When the aqueous conversion of [AlF4(H2O)2]⁻ (octahedral, singlet) to [AlF4]⁻ (tetrahedral, singlet) (stoichiometry completed with H₂O(l)) is calculated with ωB97M-V/SMD//B3LYP-D4 with 12 explicit outer waters and a learned potential's vibrations (remark: not checked against measurements; unsure by about 10 kJ/mol), the standard Gibbs free energy change at 25 °C is 44.0 kJ/mol. When a-InGaZnO (In:Ga:Zn = 1:4:1) with one O atom replaced by F (site: O, original bonds: O–Ga 1.82 Å, O–Ga 1.83 Å, O–Zn 2.02 Å) is calculated with HISS (remark: a learned potential made the glass; not checked against measurements; one site in one model; the ion has left its site, so it's more like an interstitial near a neutral vacancy), the trap depth E_c − E_t (+/-) is 0.09 eV. We ran r2SCAN+rVV10 on the band of the C-C stretch of CH bonded to two C (mixed with the C-C stretch of CH bonded to two C and Cu; the 2nd highest in wavenumber of 3 such; one mode per cell) at the reacting site after the step aniline → NHPh* + H* (aniline dissociates at a bond to H) on Cu(111) with no preadsorbed species (simulation cell of 0.9 nm²) (remark: such values missed their lab check in r2SCAN+rVV10; the product may have lower forms) and found that its wave number (harmonic) is 1360 cm^-1 and its harmonic frequency with H replaced by D is 1356 cm^-1. When a Ga atom (neighbours O at 1.84, 1.95, 1.97, 1.98 and 2.02 Å; nearest metal Ga at 2.82 Å; 2.48 Å from the defect) at an O vacancy (charge +2; the missing O was bonded to 1 In and 3 Ga; nearest metals In at 2.0 Å, Ga at 2.3 Å, Ga at 2.5 Å, Ga at 2.6 Å and Ga at 2.9 Å) in indium gallium oxide (amorphous, 1 In per 1 Ga) is calculated with HSE06 ΔSCF on r2SCAN geometries (remark: not checked against measurements; a learned potential made the glass; without the cell's charged background, about 0.2 eV higher per unit of positive charge), the E_B(Ga 2p) − ⟨E_B(Ga 2p, defect-free film)⟩ is 0.53 eV. When the reaction ZnBr* + H* → Zn* + HBr* on W(110) is calculated with rev-vdW-DF2 (remark: this method missed its lab check; a lower path, on which other bonds change too, may exist; no saddle, and the path may rise further), the maximum energy along the proposed reaction path, relative to the separately adsorbed reactants is 2.08 eV. When Al on Si's site next to N on O's site in α-quartz SiO2 (space group P3221) (charge +1, spin 1/2, about C1 symmetry, nucleus: O with 1 Si at 1.59 Å and 1 Al at 1.69 Å, 2.61 Å from the atom with the most spin) is calculated with PBEsol on HSE06 geometries, the isotropic hyperfine parameter a for ¹⁷O is -11.2 MHz, the anisotropic part b of the ¹⁷O hyperfine interaction (A∥ = a_iso + 2b) is -2.67 MHz, the quadrupolar coupling constant χ of oxygen-17 is -2.86 MHz and the N↑ − N↓ in the atom's Voronoi cell is 0.017 electrons. We ran harmonic transition-state theory on optB88-vdW//rev-vdW-DF2 on the reaction Ru(cymene)(chd)* → Ru(cyclo[CH2CHCHCHCHCH])(cymene)* + H* on Ru(0001) precovered with 10.1 H per nm² (1.59 nm² cell, chd: 1,3-cyclohexadiene, cymene: p-cymene) (remark: the same calculation in rev-vdW-DF2 missed its lab check on clean surfaces' barriers; the search may have missed a lower arrangement of the layer; any barrier to entering the layer is left out; may be too fast, as any rise to the separated fragments isn't counted) and found that its log10 of the unblocked reaction probability per gas-surface encounter at 300 °C (no blocking by the layer) is 0.0. We ran LC-ωPBE-D3(BJ)/SMD//B3LYP-D4 on the aqueous cleavage of the Si-O bond of Si(OH)3-OH by OH⁻ (extra explicit waters: 3, etchant: 1 M, mechanism: associative) (remark: this method missed its lab check) and found that its reactant-complex free energy at 25 °C, referenced to the free reactants is -1.6 kJ/mol, its ΔG of TS1 for Si-O bond formation at 25 °C with respect to the separate reactants is 48.3 kJ/mol, its Gibbs free energy of the intermediate (adduct) relative to the separated reactants at 25 °C is 18.9 kJ/mol, its Gibbs free energy of TS2 (Si–O bond cleavage) relative to the separated reactants at 25 °C is 46.1 kJ/mol and its product-complex free energy at 25 °C, referenced to the free reactants is -6.2 kJ/mol. We ran r2SCAN with HSE06 band edges on interstitial Ta in α-Al2O3 (space group R-3c) (with the pure elements as reservoirs) (remark: a lower state may be missing; the guest may have taken a host atom's site; an unsure finite-size correction; not checked against measurements) and found that its midgap formation energy is 8.07 eV and its energetically most favorable charge state, Fermi level halfway between VBM and CBM is 4 e. We ran ωB97M-V//ωB97X-D3(BJ) on the gas-phase abstraction Ru(CH2CHCHCH2)(PhEt) + H → Ru(cyclo[C(CHCH3)CHCHCHCHCH])(CH2CHCHCH2) + H2 (PhEt: ethylbenzene) (remark: this method missed its lab check on activation energies) and found that its activation enthalpy at 298 K relative to the separated reactants on the doublet surface is 21.0 kJ/mol. When a Ga atom (neighbours O at 1.80, 1.85 and 1.90 Å; H at 1.60 Å; nearest metal In at 2.95 Å; 1.6 Å from the defect) at an O vacancy holding one H (charge -1; as H on metal; the missing O was bonded to 2 In and 1 Ga; nearest metals Ga at 2.1 Å, Ga at 2.3 Å, In at 2.6 Å, In at 2.8 Å and In at 3.5 Å) in amorphous InGaZnO4 is calculated with r2SCAN ΔSCF (remark: not checked against measurements; a learned potential made the glass; it may ionize in a larger cell; metals trap two of the electrons, and in HSE06 such forms are almost never as stable as charge +1; without the cell's charged background, about 0.2 eV higher per unit of positive charge), the E_B(Ga 2p) − ⟨E_B(Ga 2p, defect-free film)⟩ is -0.19 eV. We ran LDA on O-deficient t-Hf₀.₅Zr₀.₅O₂ (P42/nmc) with 1.56% of O sites vacant and uncompensated (zero stress, one Hf₁₆Zr₁₆O₆₃ special quasirandom structure (SQS)) (remark: the same calculation in r2SCAN+rVV10 missed its lab check; functionals disagree widely) and found that its average clamped static dielectric constant is 47.8, its lowest eigenvalue of the clamped static dielectric tensor is 19.3, its intermediate principal value of the clamped static dielectric tensor is 61.0 and its largest principal static relative permittivity ε^S is 63.1. We ran r2SCAN on HSE06 geometries on a Ru-for-Hf substitution in m-HfO₂ (charge +1, spin 3/2, about C1 symmetry, nucleus: Hf with 7 O at 2.03 to 2.22 Å, 3.18 Å from the atom with the most spin) (remark: hardly checked against measurements for such a metal; the isotropic part lacks core polarization) and found that its isotropic component of the ¹⁷⁷Hf hyperfine tensor is 9.14 MHz and its axial hyperfine constant b of hafnium-177 with A∥ = a + 2b is 0.81 MHz. We ran ωB97M-V//ωB97X-D3(BJ) on gaseous FeCp(OH) (name: (cyclopentadienyl)(hydroxo)iron) and found that its weight of Fe-centered 3d orbitals in the relaxed anion's excess-electron orbital is 57 %, its weight of Fe-centered 4s orbitals in the relaxed anion's excess-electron orbital is 36 %, its fraction of the relaxed anion's excess-electron orbital outside the occupied free-atom shells is 5 % and its r.m.s. radius of the attached electron's orbital in the geometry-optimised anion is 1.6 angstrom. When the aqueous cleavage of the Si-C bond of Si(OH)3-C≡CH (a cluster model of a low-k film, as made or after a plasma) by water (3 further explicit waters, in pure water, associative path) is calculated with LC-ωPBE-D3(BJ)/SMD//B3LYP-D4 (remark: this method missed its lab check), the activation free energy at 25 °C (largest rise from the reactants or any earlier minimum) is 110.2 kJ/mol and the base-10 logarithm of the per-bond Eyring rate (s⁻¹) in neat water at 25 °C is -6.5. When a Ga atom (bonded to 5 O at 1.83 to 2.06 Å; 4.8 Å into the amorphous InGaZnO4 from the interface) in a stack of atomistic model 2 of the all-amorphous SiO₂-on-InGaZnO₄ stack is calculated with PBEsol ΔSCF on HSE06 geometries (remark: atoms' shifts narrowly missed their lab check; one small model of the interface), the Ga 2p core-level shift with respect to the mean binding energy in the a-InGaZnO₄ interior is 0.17 eV, the initial-state component of the gallium 2p chemical shift from the mean peak position inside the amorphous InGaZnO₄ is 0.16 eV and the electronic relaxation contribution to the Ga 2p BE shift from the average over interior gallium atoms of the amorphous InGaZnO₄ is 0.01 eV. When the etch step (*Si)GeH3 + HF(g) → *SiH + GeH3F(g) (HF breaking the last Ge-Si back bond) on Si(111) with one H on each top Si atom (cell area 1.15 nm²) is calculated with r2SCAN+rVV10, the length of the Si–H bond formed in the reaction, in the product geometry is 1.50 angstrom. We ran optB88-vdW//PBE0-D3(BJ) on the gas-phase reaction Mo(acac)3 → Mo(CH3C(O)CHC(CH2)O)(acac)2 + H (acac: acetylacetonate) (remark: not checked against measurements) and found that its molar enthalpy of reaction at 298 K is 304.9 kJ/mol. We ran r2SCAN on one H atom captured in an O vacancy in a-InGaZnO_x (In:Ga:Zn = 2:3:1) (charge -1, H coordinated to Ga at 1.54 Å, nearest-neighbour O of H at 2.48 Å) (remark: a learned potential made the glass; this method's wavenumbers just missed their lab check) and found that its highest harmonic vibrational frequency of H is 2010 cm^-1 and its Q_B(H) is -0.42 e. We ran RPBE//rev-vdW-DF2 on CO* → C* + O* on Mo(110) (remark: not checked against measurements) and found that its reaction energy with each species adsorbed separately is -1.40 eV. When an As-for-N substitution in beta-Si₃N₄ (3-fold Si-coordinated N site, mean distance 1.74 Å, total magnetic moment 0 μB for q = 0 and 1 μB for q = -1) is calculated with r2SCAN (remark: one charge is never the lowest (negative U); this method missed its lab check), the trap level E_t − E_v (0/-) is 4.55 eV and the trap depth E_c − E_t (0/-) is 0.44 eV. When gaseous ZrI (name: zirconium monoiodide) is calculated with B2GP-PLYP-D3(BJ)//ωB97X-D3(BJ) (remark: not checked against measurements; a ground state's spin is unsure; spin-contaminated), the adiabatic EA is 1.18 eV. When the gas-phase reaction [In(NCO)3]2 → 2 In(NCO)3 is calculated with ωB97M(2)//PBE0-D3(BJ) (remark: not checked against measurements), the 298 K dissociation enthalpy is 180.7 kJ/mol. When the complex formed by a Cu-for-Zn substitution and a Zn vacancy in wurtzite ZnO (space group P6₃mc) (charge +1, spin 2, about C1 symmetry, nucleus: Zn with 4 O at 1.94 to 2.01 Å, 4.55 Å from the atom with the most spin) is calculated with HSE06 (remark: the ground state is unsure; sensitive to the k-mesh), the ⁶⁷Zn electric quadrupole coupling e²qQ/h is 17.2 MHz, the nuclear quadrupole coupling asymmetry η is 0.33, the N↑ − N↓ in the atom's Voronoi cell is 0.006 electrons, the site-projected net spin of s character (PAW sphere) is -0.005 electrons, the integrated p spin density inside the atomic PAW sphere is -0.006 electrons and the atomic d spin population ρ_d (PAW sphere) is 0.017 electrons.